Formula, Space group, System, Method, Remark, Result
amorphous SiO2 with 4.1 Si-CH3 per nm², -, "C atom (in C5H2F6O2; bonded to O and 2 C, and to C of the surface) of reacted hexafluoroacetylacetone (enol) (turned into C6H5F6O2 (with CH3 from the slab, on Si)), coverage 0.69 per nm²", PBEsol ΔSCF on r2SCAN+rVV10 geometries, "its lab check passed, but had no case like this; one small patch, and a learned potential made the glass; other products may be lower", "core-level C 1s binding energy (from the vacuum level of the adsorbate-free surface, calibrated to one measured line) 292.87 eV"
elemental ruthenium, Fm-3m, "slip by 1/6[11-2] on (111), under 3% compressive strain along the plane's normal, counting the work against that constant stress", DFT (r2SCAN), -, slip vector length 1.546 Å